DFT results

When FeCrB₂O₆ in R3̄ is calculated with r2SCAN+U, the largest atomic moment is 4.06 μB, the magnetisation is 0.26 T and the lead of parallel spins over the best other order is -58 meV per magnetic atom.
We ran r2SCAN+U on MgFeRhO4 in Imma and found that its largest atomic moment is 3.74 μB, its magnetisation is 0.00 T and its lead of parallel spins over the best other order is -20 meV per magnetic atom. Experiment gives MgFeRhO4 (spinel, Fd-3m) a saturation moment per atom of 0.109 μB (polycrystal).
We ran r2SCAN+U on TaV₃O₆ (tantalum vanadium oxide) in R3 and found that its largest atomic moment is 2.07 μB, its magnetisation is 0.22 T and its lead of parallel spins over the best other order is -107.3 meV per magnetic atom.
When CaPrCo₄P₄ (calcium praseodymium cobalt phosphide) in P4/mmm is calculated with DFT (r2SCAN) (remark: 4f moments left out), the largest atomic moment is 0.79 μB, the magnetisation is 0.25 T, the size of the spin polarisation at Fermi level is 8 % and the lead of parallel spins over the best other order is 10 meV per magnetic atom.
When Li7CN2 in P4/mmm is calculated with DFT (r2SCAN) (remark: the magnetic order is undecided), the largest atomic moment is 0.02 μB, the magnetisation is 0.05 T and the size of the spin polarisation at Fermi level is 31 %.
We ran r2SCAN+rVV10 on Ti₅SnTe₂ (titanium tin telluride) in I4/mcm (remark: the magnetic order is undecided) and found that its largest atomic moment is 0.17 μB, its magnetisation is 0.00 T, its size of the spin polarisation at Fermi level is 0.00 % and its lead of parallel spins over the best other order is 0.0 meV per magnetic atom.
We ran r2SCAN+U on VP₂O₆ in C2/c and found that its largest atomic moment is 2.24 μB, its magnetisation is 0.00 T and its lead of parallel spins over the best other order is -55 meV per magnetic atom.
When Mn₃Bi₂Sb (manganese bismuth antimonide) in P6₃/mmc is calculated with DFT (r2SCAN), the largest atomic moment is 4.08 μB, the magnetisation is 0.97 T, the size of the spin polarisation at Fermi level is 14 % and the lead of parallel spins over the best other order is 24 meV per magnetic atom.
When LaCu₃O₄ (lanthanum copper oxide) in Pm3̄n is calculated with DFT (r2SCAN), the largest atomic moment is 0.38 μB, the magnetisation is 0.00 T, the size of the spin polarisation at Fermi level is 0.00 % and the lead of parallel spins over the best other order is -10 meV per magnetic atom.
When BaMn2Te5 in P4/nmm is calculated with r2SCAN+rVV10, the largest atomic moment is 4.27 μB, the magnetisation is 0.00 T, the size of the spin polarisation at Fermi level is 0.00 % and the lead of parallel spins over the best other order is -302 meV per magnetic atom.
When Pa₂Fe₃Co intermetallic in R3̄m is calculated with DFT (r2SCAN), the largest atomic moment is 2.44 μB, the magnetisation is 0.10 T and the size of the spin polarisation at Fermi level is 1 %.
When La₁₂TiV₁₃O₄₂ (lanthanum titanium vanadium oxide) in P1 is calculated with DFT (r2SCAN) (remark: the magnetic order is undecided), the largest atomic moment is 1.28 μB, the magnetisation is 0.01 T and the lead of parallel spins over the best other order is -19 meV per magnetic atom.
When La5CuGeS4 in R3m is calculated with DFT (r2SCAN) (remark: the magnetic order is undecided), the largest atomic moment is 0.09 μB, the magnetisation is 0.02 T and the size of the spin polarisation at Fermi level is 9 %.
When Ti3AuN in Pm-3m is calculated with DFT (PBEsol) (remark: the magnetic order is undecided), the largest atomic moment is 0.10 μB, the magnetisation is 0.08 T, the size of the spin polarisation at Fermi level is 34 % and the lead of parallel spins over the best other order is 1 meV per magnetic atom.
When NaFeS2 in C2/c is calculated with DFT (r2SCAN), the largest atomic moment is 3.30 μB and the magnetisation is 0.00 T.
We ran DFT (r2SCAN) on TiRuO₄ (titanium ruthenium oxide) in Cmmm and found that its largest atomic moment is 1.04 μB, its magnetisation is 0.00 T, its size of the spin polarisation at Fermi level is 0.00 % and its lead of parallel spins over the best other order is -91 meV per magnetic atom.